| Compound | Symmetry | System | measured | Method | Formation energy [eV/atom] |
|---|---|---|---|---|---|
| Zr3O3N2 | Cmcm | - | - | r2SCANh | -2.93 |
| AcP | Fm-3m | - | - | hybrid DFT (HSE06) | -1.70 |
| Cd2Mg4Tl2Te7 | I-4m2 | - | - | DFT (r2SCAN) | -0.77 |
| La2PbSb2Te3 | Cmcm | - | - | r2SCAN+rVV10 | -1.21 |
| tetraarsenic hexoxide | Cmcm | - | As4O6 (phase not stated): formation enthalpy = -1.36 eV/atom (298 K) | r2SCAN+rVV10 | -1.27 |
| Ti3MnO8 | Cmmm | - | - | r2SCAN+U | -2.92 |
| Mg12TeS11 | Cmmm | - | - | DFT (r2SCAN) | -1.59 |
| La2CoVO6 | P21/c | - | - | DFT (r2SCAN) | -2.98 |
| SnZnRu2 | Fm-3m | - | - | DFT-PBEsol | -0.04 |
| LiScNiSn | F-43m | - | - | DFT (r2SCAN) | -0.63 |
| In2AgSc5 | Cmmm | - | - | DFT (r2SCAN) | -0.36 |
| LaBO3 | R3m | - | - | r2SCAN+rVV10 | -3.31 |
| TcP | P213 | no spin | - | DFT (r2SCAN) | -0.61 |
| Ge2Ta4N3 | P-6m2 | - | - | DFT (r2SCAN) | -0.75 |
| WTi4C5 | P63/mmc | - | - | DFT (r2SCAN) | -0.84 |
| GaSeI | R3m | - | - | r2SCAN+D4 | -0.60 |